Simulation summary

vdW-DF3-opt2 gives tetragonal Al5 Cu2 Rh3 (P4/mmm) a D(E) averaged from about 0.2 eV below to about 0.2 eV above EF of 0.280 states/eV per atom.
optPBE-vdW predicts that RuIrNiAl3 (P3m1) has a D(E) averaged from about 0.2 eV below to about 0.2 eV above EF of 0.477 states/eV per atom.
DFT-PBEsol predicts that tetragonal Nb1 Rh1 (P4/mmm) (+0.8% biaxial strain parallel to (100)) has a D(E) averaged from about 0.2 eV below to about 0.2 eV above EF of 0.825 states/eV per atom, a mean Fermi speed of 6.087 10⁵ m/s, an E_strained − E_unstrained of 2.552 meV per atom and an average in-plane stress (tensile positive) of 3.425 GPa.
DFT-r2SCAN gives hexagonal Co1 Ge1 N2 (P63/mmc) a D(E) averaged from about 0.2 eV below to about 0.2 eV above EF of 0.689 states/eV per atom.